DFT results

1. TaNbRu2 (P4/mmm), +0.8% biaxial strain in the (001) plane: rev-vdW-DF2 density of electronic states g(E) within roughly 0.2 eV on either side of the Fermi level 0.880 states/eV per atom, mean Fermi speed 3.847 10⁵ m/s
2. CsSrI3 (Pm-3m): DFT (LDA) calculated energy band gap 3.28 eV
3. Ba₂TiSnO₆ (P4/mmm): DFT-PBEsol cell parameter a 4.054 Å, length of lattice vector c 8.070 Å, ρ_calc 6.726 g/cm³, mean NN distance 2.158 Å
4. RuPt (P4/mmm), +1.6% biaxial strain in the (001) plane: WC density of electronic states g(E) within roughly 0.2 eV on either side of the Fermi level 1.413 states/eV per atom, mean Fermi speed 4.594 10⁵ m/s, direction-averaged in-plane stress σip (positive for tension) 6.300 GPa
5. SnPtS₃Se (P3m1), -1.6% biaxial strain in the (0001) plane: DFT (LDA) calculated energy band gap 0.46 eV
6. MoSSe (P6̄m2), at 1 GPa: DFT (LDA) frequency of the lowest Γ-point optical mode (negative values denote imaginary frequencies) 36.17 cm-1
7. tetrataenite (NiFe): DFT-PBEsol (remark: without LO-TO splitting) ω_max(Γ) 300 cm-1
8. InGaAl₂N₄ (P4̄2m): PET-OMat-S (machine-learned potential) V/N 12.1 Å³/atom
9. corundum-type Ti2O3 (R-3c), +1% uniaxial strain along [0001]: MACE-MPA-0 (machine-learned potential) E_strain 0.449 meV per atom, tension-positive uniaxial stress 1.381 GPa
10. ordered Ga₀.₂₅Sc₀.₇₅N (Imma): DFT-PBEsol (remark: doubtful: it includes the strain energy of another functional's geometry) relative energy E_rel (reference: P4/mmm ordering) 0.818 meV per atom
11. W₂C (P3̄1m), -1.5% biaxial strain in the (0001) plane: DFT-r2SCAN density of electronic states g(E) within roughly 0.2 eV on either side of the Fermi level 0.535 states/eV per atom, E_strain 9.007 meV per atom, direction-averaged in-plane stress σip (positive for tension) -7.783 GPa
12. In₂AlBN₄ (Pm): DFT-PBEsol calculated lowest direct bandgap 0.718 eV
13. NbMo3Se8 (Pmm2): r2SCAN+D3(BJ) heat of formation -0.80 eV/atom
14. Al₂ScN₃ (P3m1), +1.5% uniaxial strain along [1-100]: DFT-PBEsol static k value 10.9
15. In2Al3BN6 (Cm): DFT-PBEsol ρ_calc 5.071 g/cm³, mean NN distance 1.823 Å, cell parameter a 11.81 Å, lattice constant b 3.139 Å, length of lattice vector c 7.373 Å, lattice parameter β (conventional cell) 103.7 °
16. TiSn₂S₆, two-dimensional structure: WC calculated energy band gap 0.53 eV